DFT results

compound, space group, system, theory, remark, ¹⁷⁷Hf isotropic hyperfine parameter a_iso [MHz], ¹⁷⁷Hf dipolar HFC A_dip (A∥ = A_iso + 2A_dip) [MHz]
ordered Hf0.5Zr0.5O2, Pc, "oxygen-site carbon paired with oxygen-site carbon, polar orthorhombic phase, Hf and Zr in alternate (001) planes, charge +1, spin 1/2, on the O site with 2 Hf and 2 Zr at a mean 2.19 Å and the O site with 2 Hf and 2 Zr at a mean 2.19 Å, about C1 symmetry, nucleus: Hf with 6 O at 2.03 to 2.26 Å and 1 C at 2.43 Å, 2.43 Å from the atom with the most spin", PBEsol on HSE06 geometries, hardly checked against measurements for such a metal; this charge is never the stable one; the isotropic part lacks core polarization, -8.35, -0.48
monoclinic HfO2, -, "hafnium-site tungsten paired with hafnium-site zirconium, charge 0, spin 1, about C1 symmetry, nucleus: Hf with 7 O at 2.04 to 2.25 Å, 3.41 Å from the atom with the most spin", r2SCAN on HSE06 geometries, hardly checked against measurements for such a metal; the isotropic part lacks core polarization, 8.46, 0.27
HfSiO4, I41/amd, "silicon-site aluminum paired with oxygen-site nitrogen, charge +3, spin 1/2, about C1 symmetry, nucleus: Hf with 8 O at 2.00 to 2.41 Å, 3.29 Å from the atom with the most spin", DD-PBE0 on HSE06 geometries, the isotropic part lacks core polarization, 21.0, 2.98